formula & space group & case & method & remark & result \\
\hline
InGaZnO$_{4}$ in a low-density amorphous state at 4.75 g/cm³ & - & Ga atom (bonded to 4 O; 3.92 Å from the defect) at an O vacancy holding one H (charge +1; as H on metal; the missing O was bonded to 1 In, 1 Ga and 1 Zn; nearest metals Zn at 1.8 Å, Ga at 2.2 Å, In at 2.2 Å, Ga at 3.2 Å and Zn at 3.7 Å) & HSE06 on r2SCAN geometries & such values missed their lab check; a learned potential made the glass & C_Q(⁷¹Ga) 30.6 MHz \\
Hf$_{0.5}$Zr$_{0.5}$O$_{2}$:Ge (Pca2₁, Ge on 9.38% of cation sites) & - & 0 GPa, one Zr$_{15}$Hf$_{14}$Ge$_{3}$O$_{64}$ quasirandom supercell, spatially uniform +P to −P switching, cross-plane oxygen motion through Pbcm & r2SCAN+rVV10 & not checked against measurements & energy barrier for polarization reversal 175.3 meV per formula unit; end-point energy difference of the switching path (final minus initial) at fixed dopant arrangement -0.9 meV per formula unit; P$_{sp}$ (half the switching charge along c) 82.5 μC cm⁻² \\
the reaction Si2H6* → SiH3SiH2* + H* on Si-terminated ZrSi2(021) (axes c < a < b) & - & - & harmonic transition-state theory on optB88-vdW//rev-vdW-DF2 & the same calculation in rev-vdW-DF2 missed its lab check on barriers & base-10 logarithm of the per-site reverse rate constant in s⁻¹ at 300 °C and unit coverages 1.0; reactive sticking coefficient at 300 °C (log10) -0.6 \\
SiF$_{2}$(a) → SiF(a) + F(a) on the Mo(110) surface with a preadsorbed oxygen density of 10.7 atoms/nm² & - & 1.12 nm² surface supercell & optB88-vdW//rev-vdW-DF2 & the same calculation in rev-vdW-DF2 missed its lab check on clean surfaces' barriers; the layer rearranges into a higher form than its reference, and a lower one may exist; the layer has a lower arrangement that the search missed & activation barrier relative to the adsorbed reactant 0.78 eV \\
a-In$_{2}$O$_{3}$ containing one V_O & - & Fermi level at the conduction band minimum (CBM), statistics over 15 possible electron trap sites & HSE06 (relaxed in HSE06) & a learned potential made the glass; not checked against measurements & percentage of sites whose stable charge state is +2 93 %; percentage of sites whose stable charge state is 0 7 % \\
orthorhombic Pt$_{3}$Ta & Pmmn & r2SCAN-relaxed structure, a < c < b & HSE06 hybrid DFT & - & G/A (ballistic) across (111) 0.442 ×10¹⁵ S/m² \\
gas-phase reaction SiH3(NHMe) → SiH2 + MeNH2 & - & - & ωB97M(2)//PBE0-D3(BJ) & not checked against measurements & ΔH‡ (298 K), one step 292.8 kJ/mol \\
Al$_{2}$SiO$_{5}$ glass & - & one N2 molecule, passing through one cell's bottleneck, a ring of 2 Al, 3 Si and 5 O, centre 1.59 Å from the closest atom of the undisturbed matrix, closest approach of N to Al 2.05 Å & PBE0-D3(BJ) on r2SCAN+rVV10 geometries & not checked against measurements; a learned potential made the glass & permeation activation energy E$_{P}$ (maximum along the most favorable pathway through the glass, measured from the free gas) 3.55 eV; diffusion barrier (highest point on the lowest-barrier path through the glass, relative to the lowest-energy site) 2.71 eV \\